Calculated properties

compound & symmetry & functional & result \\
\hline
Sm2(CN2)3 & C2/m & r²SCAN+rVV10 & minimum eigenvalue of the hole effective-mass tensor 0.80 m₀; mh* along the heaviest direction 17.76 m₀; splitting between the spin-up and spin-down valence band maxima 0.00 eV; energy separation between the highest and second-highest valence bands at the VBM k-point 0.85 eV \\
NaTlS3 & Cmc21 & r²SCAN+rVV10 & minimum eigenvalue of the hole effective-mass tensor 0.77 m₀; mh* along the heaviest direction 2.56 m₀; splitting between the spin-up and spin-down valence band maxima 0.00 eV; energy separation between the highest and second-highest valence bands at the VBM k-point 0.33 eV \\
GdMnO3 (gadolinium manganite) & Pnma, #62 & r²SCAN+U+rVV10 & minimum eigenvalue of the hole effective-mass tensor 1.89 m₀; mh* along the heaviest direction 4.15 m₀; splitting between the spin-up and spin-down valence band maxima 1.78 eV; energy separation between the highest and second-highest valence bands at the VBM k-point 0.85 eV \\
RbCuPdS5 & P21/m & r²SCAN+rVV10 & minimum eigenvalue of the hole effective-mass tensor 0.87 m₀; mh* along the heaviest direction 4.25 m₀; m*_DOS,h 2.45 m₀; energy separation between the highest and second-highest valence bands at the VBM k-point 0.10 eV; closest approach in energy of the top valence band to the next lower band around the VBM 0.00 eV; splitting between the spin-up and spin-down valence band maxima 0.00 eV \\